{"formula": "cubic Zr3V3C", "sg": "Fd-3m", "xc": "r²SCAN", "mean phonon frequency (Zr) [cm-1]": 159, "mean phonon frequency (V) [cm-1]": 170, "mean phonon frequency (C) [cm-1]": 488}
{"formula": "monoclinic Ti(TeO3)2", "sg": "P21/c", "xc": "r²SCAN", "mean phonon frequency (Ti) [cm-1]": 299, "mean phonon frequency (Te) [cm-1]": 178, "mean phonon frequency (O) [cm-1]": 419}
{"formula": "triclinic C12H8S4", "sg": "P-1", "xc": "r²SCAN+rVV10", "mean phonon frequency (C) [cm-1]": 832, "mean phonon frequency (H) [cm-1]": 1655, "mean phonon frequency (S) [cm-1]": 281}
{"formula": "rhombohedral Li7SbO6", "sg": "R3", "xc": "r²SCAN", "mean phonon frequency (Li) [cm-1]": 438, "mean phonon frequency (Sb) [cm-1]": 238, "mean phonon frequency (O) [cm-1]": 425}
{"formula": "In2AlCrO6", "sg": "R3", "xc": "r²SCAN+U", "mean phonon frequency (In) [cm-1]": 175, "mean phonon frequency (Al) [cm-1]": 394, "mean phonon frequency (Cr) [cm-1]": 321, "mean phonon frequency (O) [cm-1]": 469}
{"formula": "hexagonal ScCuSi", "sg": "P-62m", "xc": "r²SCAN", "mean phonon frequency (Sc) [cm-1]": 224, "mean phonon frequency (Cu) [cm-1]": 147, "mean phonon frequency (Si) [cm-1]": 300}
{"formula": "orthorhombic SrCaSn2O6", "sg": "Pmc21", "xc": "r²SCAN", "mean phonon frequency (Sr) [cm-1]": 149, "mean phonon frequency (Ca) [cm-1]": 197, "mean phonon frequency (Sn) [cm-1]": 219, "mean phonon frequency (O) [cm-1]": 409}
{"formula": "monoclinic Ca5GeBr12", "sg": "C2/m", "xc": "r²SCAN+rVV10", "mean phonon frequency (Ca) [cm-1]": 178, "mean phonon frequency (Ge) [cm-1]": 109, "mean phonon frequency (Br) [cm-1]": 97}
{"formula": "hexagonal gadolinium hydroxide", "xc": "r²SCAN", "mean phonon frequency (Gd) [cm-1]": 132, "mean phonon frequency (O) [cm-1]": 384, "mean phonon frequency (H) [cm-1]": 1600}
{"formula": "CsCl-type uranium antimonide", "xc": "r²SCAN+rVV10", "mean phonon frequency [cm-1]": 97, "Debye temperature of the mean phonon frequency [K]": 186, "widest phonon gap [cm-1]": 0, "zero point energy [meV/atom]": 18.0, "isochoric specific heat at 298 K [J/(g K)]": 0.136}
{"formula": "orthorhombic Fe3Al2Si4", "sg": "Cmcm", "xc": "r²SCAN", "mean phonon frequency (Fe) [cm-1]": 264, "mean phonon frequency (Al) [cm-1]": 310, "mean phonon frequency (Si) [cm-1]": 329}
{"formula": "rhombohedral Bi2Sb2S3", "sg": "R-3m", "xc": "r²SCAN+rVV10", "mean phonon frequency (Bi) [cm-1]": 73, "mean phonon frequency (Sb) [cm-1]": 112, "mean phonon frequency (S) [cm-1]": 183}
{"formula": "tetragonal BaCa4Co2N4", "sg": "P4/ncc", "xc": "r²SCAN", "mean phonon frequency (Ba) [cm-1]": 83, "mean phonon frequency (Ca) [cm-1]": 209, "mean phonon frequency (Co) [cm-1]": 210, "mean phonon frequency (N) [cm-1]": 405}
{"formula": "GeSi", "sg": "P-3m1", "xc": "r²SCAN", "mean phonon frequency (Ge) [cm-1]": 197, "mean phonon frequency (Si) [cm-1]": 326}
{"formula": "YIn2AlS6", "sg": "C2/c", "xc": "r²SCAN+rVV10", "mean phonon frequency (Y) [cm-1]": 132, "mean phonon frequency (In) [cm-1]": 119, "mean phonon frequency (Al) [cm-1]": 324, "mean phonon frequency (S) [cm-1]": 241}
{"formula": "tetragonal EuMnSbF", "sg": "P4/nmm", "xc": "r²SCAN", "mean phonon frequency (Eu) [cm-1]": 87, "mean phonon frequency (Mn) [cm-1]": 161, "mean phonon frequency (Sb) [cm-1]": 116, "mean phonon frequency (F) [cm-1]": 226}